- NZr7 (R-3, No. 148): DFT (r2SCAN) ρ_calc 6.44 g/cm^3, decomposition energy (negative if stable) 83 meV atom⁻¹, crystal binding energy relative to isolated atoms 6.01 eV per atom, electronic density of states at the Fermi level N(EF) 1.23 per eV per atom
- Zr2TaNb6Pb (P4/mmm): DFT (r2SCAN) ρ_calc 9.63 g/cm^3, decomposition energy (negative if stable) 74 meV atom⁻¹, crystal binding energy relative to isolated atoms 6.08 eV per atom, electronic density of states at the Fermi level N(EF) 1.16 per eV per atom